1. HgTe [F-43m, cubic], (1 1 0) slab, 9.4 Å slab: DFT-HSE06 calculated lowest direct bandgap 1.188 eV [expt.: bulk HgTe (zincblende, F-43m): band gap 0.0 eV (298 K, zero-gap, direct)]
2. ordered CsGaBr1.5Cl1.5 [Fmm2, orthorhombic], (1 1 0) slab, 15.0 Å slab: DFT-HSE06 calculated lowest direct bandgap 1.831 eV